{"formula": "hafnium titanium oxide HfTi2O", "sg": "Cmmm, #65", "case": "(100) facet, film thickness 6.9 Å", "xc": "HSEsol+SOC", "N(E) within ~0.2 eV of E_F [states/eV per atom]": 0.499}
{"formula": "Hf2Nb2Zn intermetallic", "sg": "I4/mmm, #139", "xc": "vdW-DF-C09", "N(E) within ~0.2 eV of E_F [states/eV per atom]": 1.004}
{"formula": "PdCu5 intermetallic", "sg": "Cmmm, #65", "case": "(100) facet, film thickness 5.5 Å", "xc": "r2SCAN meta-GGA", "N(E) within ~0.2 eV of E_F [states/eV per atom]": 0.297}
{"formula": "Zr4GeC2S(11-20) surface", "sg": "P-6m2, #187", "case": "film thickness 6.7 Å", "xc": "WC", "N(E) within ~0.2 eV of E_F [states/eV per atom]": 0.579}
{"formula": "Rh3Pd intermetallic", "sg": "I4/mmm, #139", "xc": "r2SCAN+rVV10", "N(E) within ~0.2 eV of E_F [states/eV per atom]": 1.485, "Fermi-surface average of v_F [10⁵ m/s]": 3.511}
{"formula": "PtPd5", "sg": "C2/m", "case": "(010) surface, 4.1 Å film", "xc": "DFT (PBEsol)", "N(E) within ~0.2 eV of E_F [states/eV per atom]": 2.727}
{"formula": "lanthanum rhodium germanide LaRhGe2", "sg": "Cmcm, #63", "case": "(001) facet, film thickness 6.5 Å", "xc": "HISS", "N(E) within ~0.2 eV of E_F [states/eV per atom]": 0.382}
{"formula": "Ti2TaRu3", "sg": "Cmmm", "xc": "DFT-LDA", "N(E) within ~0.2 eV of E_F [states/eV per atom]": 0.695}